Th2IrS (I41/amd) was studied in DFT-r2SCAN, where its shear modulus G equals 42.5 GPa and its Young's modulus E equals 112 GPa. orthorhombic Nb2VS4 (Pnnm) was studied in DFT-r2SCAN, where its mass density equals 5.01 g/cm³, its formation energy ΔEcp relative to the most competing phases equals -4 meV per atom, its cohesive energy equals 5.56 eV/atom and its density of states at the Fermi energy equals 0.09 per eV per atom. Within DFT-r2SCAN, an orthorhombic MnRhB(201) slab (Pnma) is found to have a work function of 4.4 eV. Within DFT-r2SCAN, Fe2P3O10Cl (C2) is found to have a bulk modulus B0 of 22 GPa.